First-principles data

amorphous indium-gallium oxide (1:5 In:Ga), O atom (neighbours Ga at 1.81 Å (which has 4 O), Ga at 1.91 Å (4 O), Ga at 2.01 Å (6 O); 3.63 Å from the defect) at an O vacancy (charge 0; the missing O was bonded to 3 Ga; nearest metals Ga at 1.4 Å, Ga at 1.8 Å, Ga at 2.2 Å, Ga at 3.4 Å and Ga at 3.4 Å) / HSE06 on r²SCAN geometries (remark: such values missed their lab check; a learned potential made the glass) / C_Q (e²qQ/h) of ¹⁷O 5.62 MHz / asymmetry parameter of the nuclear quadrupole interaction 0.53
a-In–Ga–Zn–O with cation ratio In:Ga:Zn = 2:1:2, O atom (bonded to 1 Ga and 2 Zn at 1.80 to 1.96 Å), non-defective cell, melt-quench realization 6 / HSE06 on r²SCAN geometries (remark: such values missed their lab check; a learned potential made the glass) / C_Q (e²qQ/h) of ¹⁷O 4.35 MHz
In2O3 in the amorphous phase, O atom (bonded to 3 In; 2.93 Å from the defect) at an O vacancy holding one H (charge +1; as H on metal; the missing O was bonded to 3 In; nearest metals In at 2.1 Å, In at 2.2 Å, In at 2.3 Å, In at 3.1 Å and In at 3.2 Å) / LAK on r²SCAN geometries (remark: such values missed their lab check; a learned potential made the glass) / C_Q (e²qQ/h) of ¹⁷O 5.14 MHz
amorphous In-Ga-Zn oxide (In:Ga:Zn = 3:1:1), O atom (bonded to 3 In and 1 Zn; 3.07 Å from the defect) at an O vacancy holding one H (charge +1; as H on metal; the missing O was bonded to 3 In and 1 Zn; nearest metals In at 2.1 Å, In at 2.2 Å, Zn at 2.2 Å, In at 2.4 Å and Ga at 2.9 Å) / HSE06 on r²SCAN geometries (remark: such values missed their lab check; a learned potential made the glass; the sign means little, as η is near 1) / C_Q (e²qQ/h) of ¹⁷O 2.28 MHz
a-In–Ga–Zn–O with cation ratio In:Ga:Zn = 1:3:6, O atom (bonded to 4 Zn at 1.97 to 2.00 Å), non-defective cell, melt-quench realization 7 / HSE06 on r²SCAN geometries (remark: such values missed their lab check; a learned potential made the glass) / C_Q (e²qQ/h) of ¹⁷O 1.80 MHz
amorphous In-Zn oxide (In:Zn = 1:2), O atom (bonded to 1 In and 3 Zn; 3.37 Å from the defect) at interstitial H (charge -1; as H on metal; nearest metals Zn at 1.6 Å, Zn at 1.8 Å, Zn at 2.5 Å, In at 2.9 Å and Zn at 3.3 Å) / LAK on r²SCAN geometries (remark: such values missed their lab check; a learned potential made the glass; usually not the lowest form at this charge) / C_Q (e²qQ/h) of ¹⁷O -2.90 MHz
a-In–Ga–Zn–O with cation ratio In:Ga:Zn = 1:4:1, O atom (bonded to 1 In and 2 Ga; 2.53 Å from the defect) at an O vacancy (charge +2; the missing O was bonded to 2 Ga and 1 Zn; nearest metals Ga at 1.6 Å, Ga at 2.4 Å, Zn at 2.7 Å, Ga at 3.0 Å and Ga at 3.5 Å) / LAK on r²SCAN geometries (remark: such values missed their lab check; a learned potential made the glass; includes a lasting rearrangement of the glass) / C_Q (e²qQ/h) of ¹⁷O 3.70 MHz
a-In–Ga–Zn–O with cation ratio In:Ga:Zn = 5:1:6, O atom (bonded to 1 In, 1 Ga and 1 Zn; 3.32 Å from the defect) at interstitial H (charge -1; as H on metal; nearest metals Zn at 1.6 Å, In at 2.6 Å, Zn at 2.7 Å, Ga at 3.1 Å and Zn at 3.1 Å) / LAK on r²SCAN geometries (remark: such values missed their lab check; a learned potential made the glass; usually not the lowest form at this charge; includes a lasting rearrangement of the glass) / C_Q (e²qQ/h) of ¹⁷O 4.48 MHz
amorphous indium-zinc oxide (2:1 In:Zn), O atom (bonded to 4 In at 2.14 to 2.33 Å), non-defective cell, melt-quench realization 7 / HSE06 on r²SCAN geometries (remark: such values missed their lab check; a learned potential made the glass) / C_Q (e²qQ/h) of ¹⁷O -1.63 MHz
amorphous In-Ga-Zn oxide (In:Ga:Zn = 1:3:2), O atom (bonded to 1 In, 1 Ga and 1 Zn; 2.52 Å from the defect) at an O vacancy with one H 2.5 Å away (charge -1; as H on metal; the missing O was bonded to 2 In, 1 Ga and 1 Zn; the metals nearest to the vacant site are In at 1.8 Å, In at 1.9 Å, Ga at 2.3 Å, Zn at 2.5 Å and Zn at 3.7 Å) / LAK on r²SCAN geometries (remark: such values missed their lab check; a learned potential made the glass; metals trap two of the electrons, and in HSE06 such forms are almost never as stable as charge +1) / C_Q (e²qQ/h) of ¹⁷O 5.09 MHz
amorphous In-Ga oxide (In:Ga = 1:2), O atom (bonded to 1 In and 2 Ga; 2.91 Å from the defect) at an O vacancy (charge 0; the missing O was bonded to 2 In and 1 Ga; nearest metals Ga at 1.4 Å, In at 2.1 Å, In at 2.5 Å, Ga at 2.9 Å and Ga at 3.3 Å) / LAK on r²SCAN geometries (remark: such values missed their lab check; a learned potential made the glass) / C_Q (e²qQ/h) of ¹⁷O 4.16 MHz
amorphous gallium-zinc oxide (1:1 Ga:Zn), O atom (bonded to 1 Ga and 3 Zn; 3.90 Å from the defect) at interstitial H (charge -1; as H on metal; nearest metals Ga at 1.6 Å, Zn at 2.2 Å, Ga at 2.5 Å, Zn at 2.9 Å and Zn at 3.0 Å) / r2SCAN (remark: such values missed their lab check; a learned potential made the glass; usually not the lowest form at this charge) / C_Q (e²qQ/h) of ¹⁷O 2.60 MHz / asymmetry parameter of the nuclear quadrupole interaction 0.17
a-In–Ga–Zn–O with cation ratio In:Ga:Zn = 1:2:1, O atom (bonded to 2 Ga and 1 Zn; 2.81 Å from the defect) at interstitial H (charge +1; as a hydroxyl; nearest metals Ga at 2.3 Å, In at 2.6 Å, Ga at 2.8 Å, Ga at 2.8 Å and Ga at 2.9 Å) / r2SCAN (remark: such values missed their lab check; a learned potential made the glass) / C_Q (e²qQ/h) of ¹⁷O 4.84 MHz / asymmetry parameter of the nuclear quadrupole interaction 0.75
amorphous indium-gallium oxide (2:1 In:Ga), O atom (bonded to 2 In and 1 Ga; 2.60 Å from the defect) at interstitial H (charge -1; as H on metal; nearest metals In at 1.9 Å, In at 2.3 Å, Ga at 3.0 Å, Ga at 3.1 Å and In at 3.2 Å) / LAK on r²SCAN geometries (remark: such values missed their lab check; a learned potential made the glass; usually not the lowest form at this charge) / C_Q (e²qQ/h) of ¹⁷O 3.64 MHz
amorphous indium-zinc oxide (1:5 In:Zn), O atom (bonded to 1 In and 3 Zn; to 1 In and 2 Zn without the defect; 2.78 Å from the defect) at interstitial H (charge -1; as a hydroxyl; nearest metals Zn at 2.4 Å, Zn at 2.4 Å, Zn at 2.6 Å, Zn at 2.8 Å and In at 2.9 Å) / LAK on r²SCAN geometries (remark: such values missed their lab check; a learned potential made the glass; it may ionize in a larger cell; metals trap two of the electrons, and in HSE06 such forms are almost never as stable as charge +1) / C_Q (e²qQ/h) of ¹⁷O 2.55 MHz
a-In–Ga–Zn–O with cation ratio In:Ga:Zn = 2:3:1, O atom (bonded to 1 In, 1 Ga and 1 Zn; 2.73 Å from the defect) at an O vacancy (charge 0; the missing O was bonded to 3 In; nearest metals In at 1.4 Å, In at 2.1 Å, In at 2.2 Å, Ga at 3.1 Å and Zn at 3.3 Å) / LAK on r²SCAN geometries (remark: such values missed their lab check; a learned potential made the glass) / C_Q (e²qQ/h) of ¹⁷O 4.89 MHz
amorphous indium-gallium oxide (3:1 In:Ga), O atom (bonded to 2 In and 2 Ga at 1.87 to 2.35 Å), non-defective cell, melt-quench realization 6 / HSE06 on r²SCAN geometries (remark: such values missed their lab check; a learned potential made the glass) / C_Q (e²qQ/h) of ¹⁷O 3.34 MHz
amorphous gallium-zinc oxide (5:1 Ga:Zn), O atom (bonded to 3 Ga; 2.80 Å from the defect) at interstitial H (charge -1; as a hydroxyl; nearest metals Ga at 2.4 Å, Ga at 2.5 Å, Ga at 2.5 Å, Ga at 2.7 Å and Ga at 2.9 Å) / LAK on r²SCAN geometries (remark: such values missed their lab check; a learned potential made the glass; metals trap two of the electrons; includes a lasting rearrangement of the glass) / C_Q (e²qQ/h) of ¹⁷O 5.20 MHz
amorphous indium-zinc oxide (1:1 In:Zn), O atom (bonded to 3 In and 1 Zn; 3.92 Å from the defect) at interstitial H (charge +1; as a hydroxyl; nearest metals In at 2.4 Å, Zn at 2.4 Å, In at 2.7 Å, Zn at 2.7 Å and In at 2.7 Å) / r2SCAN (remark: such values missed their lab check; a learned potential made the glass) / C_Q (e²qQ/h) of ¹⁷O 2.10 MHz / asymmetry parameter of the nuclear quadrupole interaction 0.75
amorphous indium-gallium oxide (1:1 In:Ga), O atom (bonded to 2 In and 2 Ga; 2.72 Å from the defect) at interstitial H (charge -1; as a hydroxyl; nearest metals Ga at 2.3 Å, Ga at 2.6 Å, In at 2.6 Å, Ga at 2.7 Å and In at 2.7 Å) / HSE06 on r²SCAN geometries (remark: such values missed their lab check; a learned potential made the glass; metals trap two of the electrons, and in HSE06 such forms are almost never as stable as charge +1; includes a lasting rearrangement of the glass) / C_Q (e²qQ/h) of ¹⁷O 3.23 MHz
amorphous gallium-zinc oxide (1:2 Ga:Zn), O atom (bonded to 1 Ga and 3 Zn; 3.46 Å from the defect) (the higher in coupling of 2 such) at an O vacancy holding two H (charge +2; as one H on metal and a hydroxyl; the missing O was bonded to 2 Ga and 1 Zn; nearest metals Ga at 1.9 Å, Ga at 1.9 Å, Ga at 2.9 Å, Zn at 3.0 Å and Zn at 3.3 Å) / HSE06 on r²SCAN geometries (remark: such values missed their lab check; a learned potential made the glass) / C_Q (e²qQ/h) of ¹⁷O -2.26 MHz
a-In–Ga–Zn–O with cation ratio In:Ga:Zn = 4:1:1, O atom (bonded to 3 In at 2.01 to 2.29 Å), non-defective cell, melt-quench realization 7 / r2SCAN (remark: such values missed their lab check; a learned potential made the glass) / C_Q (e²qQ/h) of ¹⁷O 5.35 MHz / asymmetry parameter of the nuclear quadrupole interaction 0.84
a-In–Ga–Zn–O with cation ratio In:Ga:Zn = 3:2:1, O atom (bonded to 1 In and 2 Ga; to 2 In and 2 Ga without the defect; 2.97 Å from the defect) at an O vacancy holding one H (charge -1; as H on metal; the missing O was bonded to 1 In, 1 Ga and 1 Zn; nearest metals In at 1.9 Å, Ga at 2.0 Å, Zn at 2.4 Å, In at 2.5 Å and Ga at 3.0 Å) / HSE06 on r²SCAN geometries (remark: such values missed their lab check; a learned potential made the glass; it may ionize in a larger cell; metals trap two of the electrons, and in HSE06 such forms are almost never as stable as charge +1; includes a lasting rearrangement of the glass) / C_Q (e²qQ/h) of ¹⁷O 4.36 MHz
Ga2O3 in the amorphous phase, O atom (bonded to 3 Ga; 3.12 Å from the defect) at an O vacancy holding two H (charge +2; as one H on metal and a hydroxyl; the missing O was bonded to 3 Ga; nearest metals Ga at 1.8 Å, Ga at 1.8 Å, Ga at 2.3 Å, Ga at 2.9 Å and Ga at 3.3 Å) / HSE06 on r²SCAN geometries (remark: such values missed their lab check; a learned potential made the glass) / C_Q (e²qQ/h) of ¹⁷O 5.94 MHz
amorphous In-Ga-Zn oxide (In:Ga:Zn = 2:1:1), O atom (bonded to 2 In and 1 Ga; 3.47 Å from the defect) at an O vacancy with one H 2.1 Å away (charge -1; as H on metal; the missing O was bonded to 2 In and 1 Ga; the metals nearest to the vacant site are Ga at 1.5 Å, In at 1.7 Å, In at 2.3 Å, Ga at 3.8 Å and In at 3.9 Å) / r2SCAN (remark: such values missed their lab check; a learned potential made the glass; metals trap two of the electrons, and in HSE06 such forms are almost never as stable as charge +1) / C_Q (e²qQ/h) of ¹⁷O 5.34 MHz / asymmetry parameter of the nuclear quadrupole interaction 0.52
amorphous In-Ga-Zn oxide (In:Ga:Zn = 5:1:3), O atom (bonded to 1 In, 1 Ga and 2 Zn at 1.93 to 2.23 Å), defect-free, quenched sample 5 / r2SCAN (remark: such values missed their lab check; a learned potential made the glass) / C_Q (e²qQ/h) of ¹⁷O -3.09 MHz / asymmetry parameter of the nuclear quadrupole interaction 0.48
amorphous gallium-zinc oxide (2:1 Ga:Zn), O atom (bonded to 2 Ga and 1 Zn at 1.85 to 2.05 Å), non-defective cell, melt-quench realization 3 / HSE06 on r²SCAN geometries (remark: such values missed their lab check; a learned potential made the glass; the sign means little, as η is near 1) / C_Q (e²qQ/h) of ¹⁷O -4.91 MHz
amorphous indium-zinc oxide (5:1 In:Zn), O atom (bonded to 2 In and 1 Zn; 2.81 Å from the defect) at an O vacancy holding one H (charge +1; as H on metal; the missing O was bonded to 2 In and 1 Zn; nearest metals Zn at 1.9 Å, In at 2.2 Å, In at 2.5 Å, Zn at 3.2 Å and In at 3.2 Å) / r2SCAN (remark: such values missed their lab check; a learned potential made the glass) / C_Q (e²qQ/h) of ¹⁷O -3.92 MHz / asymmetry parameter of the nuclear quadrupole interaction 0.66
amorphous gallium-zinc oxide (1:5 Ga:Zn), O atom (bonded to 1 Ga and 3 Zn at 1.88 to 2.08 Å) (the higher in coupling of 2 such), non-defective cell, melt-quench realization 5 / r2SCAN (remark: such values missed their lab check; a learned potential made the glass) / C_Q (e²qQ/h) of ¹⁷O 2.28 MHz / asymmetry parameter of the nuclear quadrupole interaction 0.63
a-In–Ga–Zn–O with cation ratio In:Ga:Zn = 1:1:4, O atom (bonded to 1 In and 3 Zn; to 1 In and 2 Zn without the defect; 2.68 Å from the defect) at interstitial H (charge -1; as H on metal; nearest metals Zn at 1.9 Å, In at 1.9 Å, Zn at 2.2 Å, Zn at 2.5 Å and Zn at 3.2 Å) / HSE06 on r²SCAN geometries (remark: such values missed their lab check; a learned potential made the glass; usually not the lowest form at this charge; includes a lasting rearrangement of the glass) / C_Q (e²qQ/h) of ¹⁷O -2.58 MHz